Task: estimate the DFT (r2SCAN) result for a neutral Mo vacancy (site 2 of 2) in TaWMo2C4 (P3m1) (32-atom cell).
Answer: mean outward relaxation of the nearest neighbours around the defect 0.114 Å and largest host-atom relaxation distance 0.133 Å

Task: estimate the DFT (r2SCAN) result for a neutral V_Y center in YSc2S3 (P-3m1, #164) (24-atom cell).
Answer: mean outward relaxation of the nearest neighbours around the defect -0.011 Å and largest host-atom relaxation distance 0.036 Å

Task: estimate the DFT (r2SCAN) result for a neutral W_Se center (site 2 of 3) in WSn3S5Se3 (Cm, #8) (24-atom cell).
Answer: mean outward relaxation of the nearest neighbours around the defect 0.024 Å and largest host-atom relaxation distance 0.209 Å

Q: What does DFT (r2SCAN) give for a neutral V_Mo center (site 2 of 2) in ordered W0.625Mo0.375 (P4/mmm, #123) (32-atom cell)?
A: The mean outward relaxation of the nearest neighbours around the defect is -0.025 Å and the largest host-atom relaxation distance is 0.038 Å.

Q: What does DFT-PBEsol give for a neutral V_S center in RbAg2PS2Se2 (C2, #5) (32-atom cell) (remark: doubtful: the result may have an error that comes from the set-up or the analysis)?
A: The mean outward relaxation of the nearest neighbours around the defect is -0.373 Å.

Q: What does DFT (r2SCAN) give for a neutral V_Sr center in Sr2Pt4Ga3Bi (C222, #21) (30-atom cell)?
A: The mean outward relaxation of the nearest neighbours around the defect is -0.020 Å and the largest host-atom relaxation distance is 0.179 Å.

Task: estimate the DFT (r2SCAN) result for a neutral V_Te center (site 3 of 3) in MgCd2Te3 (P21, #4) (24-atom cell).
Answer: mean outward relaxation of the nearest neighbours around the defect -0.170 Å and largest host-atom relaxation distance 1.005 Å

Q: What does DFT-PBEsol give for a neutral Te vacancy in CrNi3Te4 (P-43m) (32-atom cell)?
A: The mean outward relaxation of the nearest neighbours around the defect is -0.470 Å and the largest host-atom relaxation distance is 0.702 Å.

Task: estimate the DFT (r2SCAN) result for a neutral V_Cu center in Ni2CuAl2 (R3m, #160) (35-atom cell).
Answer: mean outward relaxation of the nearest neighbours around the defect -0.005 Å and largest host-atom relaxation distance 0.026 Å

Task: estimate the DFT-PBEsol result for a neutral B_Co center (3-fold site) in CeCo12B6 (R-3m, #166) (38-atom cell).
Answer: mean outward relaxation of the nearest neighbours around the defect -0.052 Å and largest host-atom relaxation distance 0.149 Å

Q: What does DFT (r2SCAN) give for a neutral Cu-on-Rh antisite in RhCu2In (I-4m2) (32-atom cell)?
A: The mean outward relaxation of the nearest neighbours around the defect is -0.020 Å and the largest host-atom relaxation distance is 0.041 Å.

Q: What does DFT (r2SCAN) give for a neutral V_Al center (13-fold site) in LaIr2CoAl4 (R-3m, #166) (32-atom cell)?
A: The mean outward relaxation of the nearest neighbours around the defect is -0.020 Å and the largest host-atom relaxation distance is 0.061 Å.

Task: estimate the DFT (r2SCAN) result for a neutral V_Se center (site 3 of 3) in La6CuSe5 (C2/m, #12) (36-atom cell).
Answer: mean outward relaxation of the nearest neighbours around the defect -0.001 Å and largest host-atom relaxation distance 0.038 Å

Q: What does DFT (r2SCAN) give for a neutral V_Ti center in Ti2Pd2InSb (Fdd2, #43) (24-atom cell)?
A: The mean outward relaxation of the nearest neighbours around the defect is 0.125 Å and the largest host-atom relaxation distance is 0.181 Å.

Q: What does DFT (r2SCAN) give for a neutral V_Mg center (site 3 of 3) in Mg3ZrIr4 (P4/mmm, #123) (32-atom cell)?
A: The mean outward relaxation of the nearest neighbours around the defect is -0.043 Å and the largest host-atom relaxation distance is 0.067 Å.

Task: estimate the DFT (r2SCAN) result for a neutral V_Mn center in Cu2MnSiS4 (Pmn21, #31) (32-atom cell).
Answer: mean outward relaxation of the nearest neighbours around the defect -0.072 Å and largest host-atom relaxation distance 0.130 Å